CaLuO$_{4}$B (Pnma) | r2SCAN+rVV10 | calculated density: 5.64 g/cm^3 | energy above the convex hull of competing phases: -6 meV atom⁻¹ | atomization energy per atom: 6.92 eV/atom
Ni$_{4}$Th$_{4}$K (Pmmn), spin-paired calculation | r2SCAN+rVV10 | calculated density: 8.80 g/cm^3 | atomization energy per atom: 5.37 eV/atom | N(E$_{F}$): 0.795 per eV per atom